| Formula | Case | Functional | Remark | Log10 of the uptake rate on Mo(110) over that on H-terminated SiC (250 °C) |
|---|---|---|---|---|
| bare Mo(110) versus 4H-SiC(0001), with one H on each top Si atom | initial uptake of MoO2Cl2 after the inhibitor (dimethylamino)trimethylsilane (100 Pa; a full layer wherever it stays), precursor gas at 10 Pa | transition-state theory on r2SCAN+rVV10 (no better than guessing on published processes) | this method missed its lab check on sticking probabilities; first steps on ideal surfaces, not a film's selectivity; this approach missed its lab check on selectivity; uptake on Mo(110) may be too high | 13.3 |